[PBEsol on HSE06 geometries] rutile SnO₂, Cd incorporated on the Sn sublattice (CdSn), charge 0, spin 1, about D2h symmetry, nucleus: Sn with 6 O at 2.06 to 2.07 Å, 4.21 Å from the atom with the most spin, mean of 8 alike (remark: the isotropic part lacks core polarization): isotropic component of the tin-119 hyperfine tensor = 9.41 MHz, ¹¹⁹Sn dipolar hyperfine coupling T (A∥ = a_iso + 2T) = -0.21 MHz